Relaxed structures from a DFT study of interstitial In near the interface of amorphous HfO2 on amorphous In3GaZn2O8

They can include metastable forms and reference structures, such as a clean host or a free molecule. Learned potentials proposed many of the starting structures, and made any amorphous part.

A periodic cell (Ga10Hf40In31O160Zn20, charge +1), relaxed in r2SCAN:
261
Lattice="11 0 0 0 11 0 0 0 26.6804" pbc="T T T"
O 5.999 8.275 0.284
O 4.384 5.683 0.396
In 1.746 9.23 0.39
O 5.253 10.968 0.488
Ga 0.857 4.091 0.78
O 3.462 8.19 0.765
In 9.599 1.823 0.908
O 10.559 5.414 0.97
Zn 5.137 1.83 1.139
O 0.35 7.805 1.238
O 7.046 5.173 1.419
Zn 6.906 7.204 1.592
O 8.836 7.31 1.649
O 7.522 9.738 1.579
In 9.638 9.351 1.846
O 0.602 2.611 1.915
In 4.905 9.419 1.976
O 0.718 10.203 1.975
In 1.865 0.949 2.104
O 1.944 5.013 2.074
In 3.657 6.432 2.165
O 3.61 2.108 2.445
In 8.911 5.238 2.357
O 9.314 0.432 2.472
O 6.482 2.204 2.539
Zn 5.931 4.057 2.482
Ga 0.733 6.437 2.469
Zn 7.297 0.354 2.588
O 9.168 3.18 2.73
O 5.366 7.527 2.875
O 3.16 10.343 2.929
O 2.128 7.304 3.345
Zn 3.047 3.723 3.369
O 4.606 4.936 3.515
O 5.766 10.591 3.61
O 10.522 5.861 3.73
Zn 4.268 0.788 3.837
In 1.576 9.213 3.779
O 10.28 9.067 3.932
Zn 7.824 2.472 3.98
In 10.998 3.391 3.967
O 0.741 1.259 4.226
O 7.873 5.583 4.226
In 9.986 0.121 4.517
In 5.739 6.519 4.723
In 9.239 7.342 4.691
O 8.008 0.634 4.882
O 1.859 3.812 4.879
O 7.276 8.014 4.967
In 6.631 9.86 5.393
O 3.523 1.329 5.467
O 9.753 3.592 5.616
O 7.028 3.054 5.652
Ga 8.052 4.62 5.841
O 3.835 6.85 5.779
O 1.877 9.184 5.834
In 1.557 1.341 6.205
In 2.584 5.214 6.263
O 6.281 5.417 6.376
O 4.74 9.671 6.412
O 10.713 0.097 6.501
O 9.88 7.987 6.55
Ga 3.38 8.406 6.629
Ga 4.236 0.395 6.899
In 7.616 1.41 6.912
Zn 5.458 3.535 6.87
Zn 0.301 9.212 6.963
O 7.5 10.35 7.212
O 5.564 1.534 7.41
O 8.799 5.363 7.381
O 0.949 5.564 7.436
O 3.771 4.138 7.523
In 10.508 4.003 7.66
O 2.686 0.373 7.859
O 0.819 2.332 7.908
Ga 9.079 7.111 7.907
O 9.033 2.316 8.066
Zn 6.415 6.011 8.166
O 2.933 8.081 8.425
In 10.295 0.592 8.541
O 7.481 7.583 8.719
O 6.321 4.029 8.785
O 0.485 9.765 8.851
Zn 1.338 6.705 8.965
In 7.001 9.705 9.105
O 10.323 7.037 9.267
Zn 5.399 1.304 9.424
Zn 2.081 2.037 9.351
In 2.592 9.933 9.464
In 4.32 4.426 9.565
O 4.91 10.38 9.576
O 7.258 1.138 9.729
O 9.04 10.032 9.71
In 7.979 3.302 9.761
O 9.961 4.251 9.77
O 5.294 6.38 9.761
O 3.966 2.421 9.886
O 2.632 5.645 10.137
Ga 10.456 8.796 10.24
O 10.395 1.242 10.484
In 3.697 7.361 10.633
O 2.248 0.517 10.732
Ga 9.696 5.916 10.747
O 1.253 7.941 10.681
O 1.605 3.017 11.112
In 6.925 7.077 11.051
O 7.915 5.259 11.155
O 6.593 9.118 11.155
In 8.539 0.543 11.268
O 9.07 7.66 11.332
O 3.45 9.167 11.527
In 10.57 3.066 11.599
Ga 5.079 10.124 11.566
Zn 0.696 0.382 11.814
O 8.453 2.683 11.77
In 3.5 1.952 11.923
O 4.023 4.099 12.032
In 2.001 4.846 12.005
O 10.729 9.696 12.013
O 10.818 5.272 12.098
O 5.365 0.899 12.232
O 5.198 6.854 12.468
In 1.291 8.37 12.72
Zn 8.011 4.219 12.89
O 10.735 1.491 13.112
In 9.056 8.775 13.113
O 8.057 10.713 13.083
Ga 4.927 5.173 13.185
O 2.173 6.488 13.34
O 2.551 1.016 13.548
O 5.138 9.842 13.63
O 1.137 3.85 13.802
O 6.37 4.253 13.8
O 10.642 7.571 13.875
Zn 5.716 8.015 14.032
O 7.595 7.732 14.103
Hf 6.265 0.441 14.191
O 9.256 4.535 14.332
Hf 10.995 5.625 14.258
Zn 3.335 10.394 14.281
O 2.215 8.841 14.548
Zn 9.645 0.706 14.59
Hf 1.096 2.046 14.631
O 4.228 5.332 14.918
O 5.183 2.02 15.06
Hf 2.945 6.962 15.264
O 0.279 10.853 15.29
O 7.945 0.56 15.397
O 10.38 2.393 15.67
Zn 8.194 6.886 15.685
O 4.714 7.954 15.731
Hf 5.745 4.054 15.756
O 1.446 5.66 15.802
O 2.418 2.466 16.139
O 9.943 6.055 16.118
O 5.663 10.76 16.104
O 2.924 10.848 16.249
Hf 9.247 3.909 16.334
O 7.442 2.966 16.352
O 6.785 5.62 16.437
Hf 1.274 9.783 16.563
Hf 4.253 1.302 16.737
O 1.981 7.824 16.927
O 7.591 8.076 17.176
Hf 5.615 8.991 17.233
Hf 7.715 1.065 17.286
O 4.553 3.561 17.343
O 0.083 4.188 17.534
Hf 0.479 6.411 17.499
O 10.566 8.323 17.716
O 9.327 10.775 17.749
Hf 2.003 3.447 17.809
O 8.662 4.858 18.118
O 5.869 1.411 18.158
O 9.178 2.267 18.192
Hf 7.014 6.067 18.441
O 4.161 9.772 18.401
O 1.047 10.62 18.546
O 3.318 1.962 18.597
O 5.376 7.465 18.632
Hf 8.77 8.955 18.618
O 6.93 10.124 18.578
O 2.139 5.263 18.662
O 0.878 2.213 19.072
Hf 10.259 0.809 19.243
Hf 5.165 2.975 19.389
Hf 10.022 3.94 19.364
O 6.104 4.699 19.474
O 10.758 6.022 19.513
In 0.976 8.613 19.63
O 8.099 7.263 19.661
Hf 4.044 8.392 19.864
Hf 2.395 0.808 19.956
Hf 6.367 0.09 20.338
O 8.639 10.825 20.258
O 6.863 2.2 20.41
O 9.993 8.717 20.431
O 4.552 1.106 20.666
O 9.685 2.323 20.658
O 8.741 4.78 20.689
Hf 1.647 5.805 20.66
O 3.645 6.553 20.651
O 2.641 9.957 20.723
O 0.618 4.038 20.971
O 5.287 9.336 21.043
O 0.382 0.394 21.084
O 4.277 3.682 21.134
Hf 9.439 6.651 21.203
O 2.269 1.767 21.795
Hf 7.624 3.488 21.767
Hf 0.244 2.379 21.976
O 0.325 6.766 21.986
Hf 9.035 9.835 22.02
Hf 4.517 5.519 22.22
O 7.029 10.535 22.205
O 6.554 5.123 22.406
O 8.331 7.967 22.391
Hf 4.2 2.193 22.642
O 2.428 5.537 22.552
Hf 1.829 10.239 22.577
O 5.271 7.344 23.047
O 10.842 9.49 22.97
O 6.277 2.279 23.06
O 9.014 2.74 23.1
O 9.011 5.535 23.061
O 2.4 8.487 23.093
Hf 5.502 9.424 23.161
O 3.946 10.957 23.17
O 4.241 4.05 23.625
O 8.975 0.047 23.835
O 0.463 3.129 23.845
Hf 7.319 6.616 23.784
Hf 1.494 6.851 23.77
O 1.094 0.403 24.061
Hf 7.66 1.581 24.424
Hf 9.73 4.293 24.527
O 6.897 8.583 24.547
O 3.33 1.956 24.635
O 6.152 0.1 24.738
Hf 10.487 10.207 24.887
O 0.077 5.888 24.977
O 3.031 6.288 24.986
O 4.228 9.225 24.986
O 5.879 5.803 25.081
O 8.061 3.404 25.32
Hf 4.138 0.192 25.369
Hf 1.248 1.954 25.365
O 0.625 8.479 25.39
O 8.517 6.143 25.495
Hf 3.934 4.291 25.596
Hf 4.633 7.343 25.72
O 10.602 3.179 26.217
O 9.208 9.106 26.178
Hf 7.162 9.877 26.236
O 10.9 0.619 26.275
O 2.209 3.558 26.321
Zn 6.848 4.55 26.283
O 8.054 0.843 26.356
O 5.33 3.121 26.423
Hf 10.106 7.076 26.366
O 2.489 0.306 26.628

A periodic cell (Ga10Hf40In31O160Zn20, charge +2, net moment 1 μB), relaxed in r2SCAN:
261
Lattice="11 0 0 0 11 0 0 0 26.6804" pbc="T T T"
O 5.994 8.279 0.297
O 4.37 5.677 0.407
In 1.74 9.225 0.397
O 5.239 10.969 0.489
Ga 0.854 4.091 0.775
O 3.455 8.185 0.776
In 9.601 1.82 0.913
O 10.55 5.41 0.959
Zn 5.136 1.838 1.139
O 0.338 7.804 1.236
O 7.035 5.165 1.42
Zn 6.897 7.195 1.6
O 8.827 7.309 1.634
O 7.522 9.745 1.578
O 0.591 2.606 1.898
In 9.633 9.348 1.857
In 4.901 9.419 1.986
O 0.714 10.203 1.973
In 1.853 0.95 2.114
O 1.933 5.006 2.079
In 3.65 6.423 2.183
O 3.6 2.109 2.433
In 8.904 5.239 2.353
O 9.315 0.43 2.473
O 6.475 2.204 2.542
Zn 5.935 4.059 2.514
Ga 0.726 6.437 2.467
Zn 7.298 0.356 2.596
O 9.164 3.181 2.725
O 5.361 7.523 2.879
O 3.156 10.345 2.925
O 2.119 7.302 3.347
Zn 3.044 3.713 3.38
O 4.597 4.933 3.53
O 5.766 10.59 3.61
O 10.515 5.86 3.725
Zn 4.273 0.794 3.826
In 1.577 9.214 3.785
O 10.281 9.067 3.935
Zn 7.827 2.474 3.982
In 10.992 3.401 3.961
O 0.741 1.267 4.214
O 7.867 5.585 4.221
In 9.99 0.124 4.521
In 5.741 6.527 4.73
In 9.242 7.341 4.702
O 8.011 0.637 4.88
O 1.853 3.803 4.889
O 7.281 8.019 4.965
In 6.637 9.865 5.395
O 3.529 1.348 5.45
O 7.029 3.059 5.65
O 9.751 3.596 5.612
Ga 8.053 4.625 5.839
O 3.838 6.856 5.782
O 1.884 9.185 5.836
In 1.563 1.379 6.191
In 2.587 5.219 6.26
O 6.285 5.422 6.377
O 4.744 9.682 6.411
O 10.728 0.111 6.497
O 9.884 8.002 6.553
Ga 3.388 8.414 6.63
Ga 4.237 0.41 6.879
In 7.622 1.419 6.912
Zn 5.46 3.542 6.866
Zn 0.309 9.225 6.963
O 7.509 10.357 7.212
O 5.568 1.54 7.402
O 8.806 5.377 7.374
O 0.951 5.577 7.43
O 3.772 4.141 7.52
In 10.511 4.016 7.653
O 2.692 0.4 7.846
O 0.823 2.349 7.906
Ga 9.089 7.122 7.91
O 9.038 2.325 8.068
Zn 6.425 6.022 8.164
O 2.945 8.098 8.432
In 10.31 0.605 8.534
O 7.491 7.591 8.724
O 6.327 4.041 8.782
O 0.498 9.775 8.853
Zn 1.34 6.71 8.962
In 7.014 9.714 9.103
Zn 2.095 2.06 9.341
O 10.332 7.049 9.271
Zn 5.401 1.309 9.408
In 2.602 9.964 9.446
In 4.329 4.443 9.558
O 4.904 10.384 9.58
O 7.258 1.139 9.721
O 9.055 10.037 9.711
In 7.982 3.313 9.756
O 9.969 4.265 9.767
O 5.299 6.396 9.758
O 3.98 2.436 9.881
O 2.643 5.662 10.132
Ga 10.472 8.806 10.243
O 10.41 1.246 10.48
In 3.698 7.396 10.6
O 2.263 0.534 10.726
Ga 9.705 5.928 10.748
O 1.267 7.942 10.689
In 6.933 7.085 11.042
O 1.619 3.036 11.107
O 6.596 9.126 11.147
O 7.926 5.269 11.154
In 8.548 0.551 11.252
O 9.082 7.67 11.338
In 10.583 3.076 11.575
O 3.457 9.176 11.565
Ga 5.087 10.132 11.554
Zn 0.71 0.391 11.804
O 8.466 2.688 11.763
In 3.517 1.969 11.91
O 4.03 4.114 12.033
In 2.014 4.87 11.996
O 10.754 9.703 12.026
O 10.829 5.285 12.103
O 5.375 0.898 12.233
O 5.22 6.867 12.473
In 1.312 8.375 12.727
Zn 8.029 4.225 12.881
O 10.766 1.514 13.108
In 9.072 8.783 13.115
O 8.06 10.711 13.058
Ga 4.94 5.188 13.176
O 2.187 6.501 13.366
O 2.57 1.028 13.534
O 5.17 9.848 13.658
O 1.172 3.881 13.801
O 6.386 4.268 13.791
O 10.662 7.581 13.891
Zn 5.73 8.012 14.034
O 7.613 7.764 14.13
Hf 6.308 0.443 14.163
Zn 3.363 10.401 14.217
O 9.267 4.536 14.335
Hf 0.002 5.63 14.256
Zn 9.698 0.732 14.585
Hf 1.133 2.08 14.611
O 2.232 8.848 14.588
O 4.242 5.339 14.921
O 5.219 2.025 15.046
Hf 2.95 6.938 15.285
O 0.327 10.879 15.298
O 7.995 0.598 15.353
O 10.428 2.418 15.675
Hf 5.771 4.062 15.738
Zn 8.207 6.899 15.694
O 4.712 7.955 15.739
O 1.45 5.65 15.823
O 2.454 2.475 16.132
O 9.946 6.053 16.126
O 5.777 10.796 16.156
O 3.021 10.865 16.203
Hf 9.255 3.902 16.333
O 7.453 2.962 16.354
O 6.809 5.618 16.438
Hf 1.394 9.802 16.488
Hf 4.303 1.342 16.728
O 1.965 7.812 16.995
Hf 7.695 1.04 17.246
O 7.582 8.074 17.195
Hf 5.602 8.996 17.23
O 4.598 3.546 17.337
Hf 0.459 6.376 17.512
O 0.075 4.176 17.56
O 9.281 10.743 17.747
Hf 1.993 3.429 17.804
O 10.535 8.255 17.831
O 8.674 4.847 18.133
O 5.883 1.412 18.188
O 9.173 2.248 18.187
Hf 7.023 6.051 18.444
O 4.104 9.72 18.385
O 1.055 10.603 18.488
O 3.324 1.965 18.595
O 5.399 7.456 18.643
O 6.877 10.085 18.635
O 2.137 5.23 18.685
Hf 8.707 8.948 18.664
O 0.888 2.159 19.044
Hf 10.244 0.791 19.216
Hf 5.161 2.984 19.394
Hf 10.01 3.898 19.379
O 6.087 4.713 19.492
O 10.794 6.013 19.55
In 0.86 8.718 19.582
O 8.091 7.235 19.692
Hf 2.397 0.775 19.92
Hf 4.096 8.371 19.875
O 8.636 10.784 20.261
Hf 6.371 0.11 20.358
O 6.847 2.217 20.437
O 9.978 8.688 20.473
O 4.527 1.078 20.66
O 9.697 2.265 20.654
O 8.751 4.75 20.7
Hf 1.612 5.687 20.707
O 3.551 6.582 20.664
O 2.538 9.817 20.651
O 0.381 0.323 21.036
O 0.615 3.946 20.993
O 5.277 9.355 21.05
O 4.226 3.682 21.127
Hf 9.43 6.631 21.228
O 2.255 1.696 21.765
Hf 7.604 3.498 21.803
Hf 0.214 2.282 22.023
O 0.345 6.767 21.965
Hf 9.013 9.821 22.048
Hf 4.489 5.518 22.226
O 7.017 10.531 22.217
O 6.527 5.118 22.414
O 8.321 7.952 22.408
Hf 4.178 2.186 22.64
O 2.409 5.507 22.589
Hf 1.809 10.242 22.564
O 5.257 7.341 23.015
O 10.832 9.474 22.979
O 6.251 2.269 23.063
O 9.012 2.709 23.097
O 8.99 5.518 23.055
O 2.386 8.503 23.112
Hf 5.485 9.415 23.175
O 3.909 10.938 23.158
O 4.237 4.047 23.622
O 8.952 0.028 23.842
O 0.456 3.165 23.834
Hf 7.297 6.609 23.798
Hf 1.489 6.862 23.788
O 0.977 0.5 23.941
Hf 7.643 1.574 24.431
Hf 9.73 4.288 24.529
O 3.302 1.94 24.608
O 6.869 8.568 24.553
O 6.14 0.09 24.735
Hf 10.471 10.205 24.892
O 0.056 5.902 24.967
O 3.021 6.304 24.994
O 4.222 9.224 24.993
O 5.851 5.803 25.086
Hf 1.232 1.959 25.347
O 8.04 3.411 25.295
Hf 4.13 0.192 25.373
O 0.62 8.488 25.392
O 8.499 6.145 25.492
Hf 3.928 4.3 25.598
Hf 4.621 7.349 25.75
O 10.589 3.173 26.205
O 9.191 9.105 26.166
Hf 7.154 9.877 26.244
O 10.901 0.615 26.26
O 2.196 3.565 26.3
Zn 6.835 4.541 26.286
O 8.048 0.846 26.354
O 5.314 3.104 26.397
Hf 10.087 7.079 26.369
O 2.465 0.293 26.588

A periodic cell (Ga10Hf40In31O160Zn20, net moment 1 μB), relaxed in r2SCAN:
261
Lattice="11 0 0 0 11 0 0 0 26.6804" pbc="T T T"
O 6 8.264 0.27
O 4.37 5.668 0.389
In 1.746 9.221 0.394
O 5.247 10.963 0.477
Ga 0.849 4.084 0.779
O 3.462 8.175 0.757
In 9.597 1.816 0.912
O 10.547 5.401 0.953
Zn 5.133 1.832 1.14
O 0.356 7.784 1.225
O 7.033 5.159 1.417
Zn 6.901 7.191 1.584
O 8.833 7.3 1.605
O 7.517 9.732 1.567
O 0.583 2.592 1.887
In 9.635 9.34 1.854
In 4.907 9.411 1.974
O 0.713 10.19 1.964
In 1.85 0.943 2.123
O 1.934 4.997 2.081
In 3.657 6.414 2.17
O 3.601 2.105 2.435
In 8.905 5.235 2.352
O 9.312 0.42 2.469
O 6.474 2.191 2.539
Zn 5.946 4.05 2.525
Ga 0.734 6.431 2.473
Zn 7.302 0.341 2.6
O 9.158 3.176 2.722
O 5.369 7.515 2.865
O 3.162 10.334 2.918
O 2.131 7.298 3.344
Zn 3.044 3.706 3.392
O 4.597 4.929 3.527
O 5.77 10.574 3.609
O 10.517 5.849 3.725
Zn 4.279 0.785 3.821
In 1.582 9.21 3.797
O 10.281 9.049 3.929
Zn 7.827 2.461 3.98
In 10.985 3.395 3.967
O 0.745 1.265 4.21
O 7.858 5.574 4.217
In 9.998 0.109 4.523
In 5.737 6.519 4.728
In 9.244 7.336 4.714
O 8.013 0.629 4.882
O 1.853 3.781 4.909
O 7.276 8.002 4.99
O 3.538 1.341 5.449
In 6.64 9.856 5.403
O 7.019 3.052 5.646
O 9.744 3.604 5.625
Ga 8.045 4.62 5.84
O 3.844 6.846 5.795
O 1.89 9.165 5.854
In 1.566 1.409 6.19
In 2.582 5.214 6.268
O 6.276 5.409 6.382
O 4.748 9.675 6.432
O 10.738 0.117 6.506
O 9.88 8.012 6.567
Ga 3.395 8.403 6.645
Ga 4.238 0.407 6.881
In 7.622 1.414 6.905
Zn 5.452 3.535 6.868
Zn 0.313 9.23 6.97
O 7.512 10.355 7.224
O 5.567 1.537 7.419
O 8.789 5.381 7.383
O 0.943 5.577 7.437
O 3.762 4.126 7.531
In 10.498 4.017 7.662
O 2.694 0.413 7.854
O 0.817 2.354 7.921
Ga 9.073 7.128 7.914
O 9.026 2.323 8.079
Zn 6.425 6.012 8.168
In 10.306 0.604 8.539
O 2.949 8.092 8.453
O 7.475 7.593 8.737
O 6.322 4.032 8.793
O 0.5 9.773 8.868
Zn 1.324 6.702 8.97
In 7.007 9.721 9.116
O 10.313 7.043 9.277
Zn 5.395 1.306 9.419
Zn 2.092 2.06 9.35
In 2.607 9.972 9.447
In 4.324 4.432 9.564
O 4.896 10.383 9.598
O 7.25 1.127 9.747
O 9.05 10.032 9.725
In 7.975 3.3 9.767
O 9.958 4.26 9.779
O 5.296 6.385 9.765
O 3.974 2.429 9.902
O 2.634 5.645 10.134
Ga 10.466 8.799 10.248
O 10.399 1.246 10.489
In 3.686 7.389 10.579
O 2.257 0.531 10.741
O 1.242 7.913 10.695
Ga 9.694 5.923 10.757
O 1.608 3.026 11.121
In 6.923 7.087 11.05
O 7.913 5.265 11.166
O 6.592 9.132 11.167
In 8.545 0.542 11.272
O 9.07 7.665 11.349
In 10.572 3.072 11.595
O 3.438 9.163 11.553
Ga 5.069 10.124 11.576
Zn 0.7 0.385 11.811
O 8.456 2.683 11.778
In 3.503 1.961 11.933
O 4.02 4.105 12.049
In 2.005 4.861 12.003
O 10.745 9.697 12.026
O 10.819 5.277 12.109
O 5.364 0.899 12.251
O 5.216 6.859 12.482
In 1.314 8.375 12.723
Zn 8.016 4.224 12.891
O 10.741 1.495 13.114
In 9.072 8.778 13.124
O 8.074 10.722 13.097
Ga 4.934 5.181 13.188
O 2.167 6.485 13.362
O 2.554 1.018 13.558
O 5.142 9.841 13.643
O 1.144 3.855 13.81
O 6.373 4.25 13.803
O 10.658 7.576 13.889
Zn 5.723 8.014 14.037
O 7.607 7.761 14.132
Hf 6.271 0.439 14.192
O 9.259 4.541 14.338
Hf 0.005 5.629 14.263
Zn 3.338 10.396 14.283
Zn 9.645 0.699 14.581
Hf 1.096 2.053 14.629
O 2.223 8.842 14.565
O 4.235 5.332 14.926
O 5.19 2.02 15.064
Hf 2.948 6.956 15.274
O 0.273 10.844 15.295
O 7.949 0.564 15.404
O 10.382 2.391 15.673
Zn 8.206 6.889 15.693
O 4.717 7.951 15.739
Hf 5.75 4.053 15.755
O 1.454 5.651 15.817
O 2.423 2.468 16.138
O 9.95 6.055 16.124
O 5.669 10.762 16.113
Hf 9.25 3.908 16.333
O 2.927 10.853 16.252
O 7.445 2.965 16.358
O 6.792 5.62 16.435
Hf 1.282 9.779 16.556
Hf 4.258 1.306 16.738
O 1.981 7.819 16.938
O 7.591 8.072 17.186
Hf 5.616 8.99 17.236
Hf 7.716 1.062 17.29
O 4.559 3.558 17.343
O 0.082 4.184 17.538
Hf 0.481 6.406 17.507
O 10.561 8.314 17.724
Hf 2.002 3.445 17.806
O 9.324 10.769 17.752
O 8.663 4.854 18.118
O 5.871 1.41 18.163
O 9.178 2.261 18.196
Hf 7.016 6.066 18.439
O 4.156 9.764 18.399
O 1.048 10.612 18.542
O 3.32 1.965 18.598
O 5.376 7.462 18.634
Hf 8.77 8.951 18.626
O 6.928 10.121 18.585
O 2.138 5.258 18.665
O 0.879 2.204 19.06
Hf 10.263 0.802 19.243
Hf 5.166 2.976 19.391
Hf 10.022 3.929 19.367
O 6.098 4.702 19.469
O 10.756 6.012 19.517
In 0.975 8.608 19.63
O 8.096 7.257 19.666
Hf 2.396 0.804 19.949
Hf 4.043 8.386 19.865
Hf 6.367 0.091 20.341
O 8.643 10.817 20.26
O 6.866 2.203 20.412
O 9.992 8.707 20.432
O 3.64 6.548 20.647
O 4.553 1.102 20.663
O 9.693 2.31 20.66
O 8.735 4.768 20.682
Hf 1.641 5.795 20.664
O 2.641 9.954 20.719
O 0.619 4.024 20.969
O 5.283 9.335 21.041
O 0.391 0.384 21.074
O 4.272 3.68 21.131
Hf 9.434 6.638 21.205
O 2.271 1.766 21.782
Hf 7.625 3.487 21.779
Hf 0.246 2.365 21.988
O 0.318 6.757 21.986
Hf 9.032 9.823 22.022
Hf 4.51 5.518 22.221
O 7.026 10.527 22.2
O 6.546 5.116 22.404
O 8.33 7.956 22.39
Hf 4.196 2.19 22.641
O 2.423 5.536 22.551
Hf 1.83 10.243 22.571
O 8.999 5.517 23.048
O 5.267 7.339 23.036
O 10.841 9.482 22.963
O 6.272 2.274 23.055
O 9.018 2.725 23.1
O 2.395 8.487 23.085
Hf 5.497 9.417 23.162
O 3.934 10.952 23.165
O 4.235 4.046 23.619
O 8.969 0.035 23.826
O 0.468 3.147 23.837
Hf 7.313 6.607 23.786
Hf 1.487 6.854 23.772
O 1.052 0.44 24.012
Hf 7.657 1.571 24.422
Hf 9.727 4.288 24.529
O 6.895 8.576 24.535
O 3.322 1.951 24.623
O 6.149 0.089 24.724
Hf 10.482 10.2 24.881
O 0.068 5.889 24.967
O 3.024 6.287 24.976
O 4.228 9.22 24.98
O 5.87 5.798 25.078
O 8.044 3.403 25.303
Hf 4.134 0.19 25.369
Hf 1.238 1.948 25.363
O 0.626 8.479 25.381
O 8.513 6.133 25.48
Hf 3.926 4.281 25.592
Hf 4.622 7.336 25.725
O 10.591 3.168 26.196
O 9.2 9.098 26.156
Hf 7.16 9.87 26.23
O 10.892 0.61 26.259
O 8.051 0.835 26.341
O 2.196 3.561 26.307
Zn 6.832 4.532 26.286
O 5.32 3.096 26.393
Hf 10.097 7.074 26.364
O 2.475 0.298 26.597
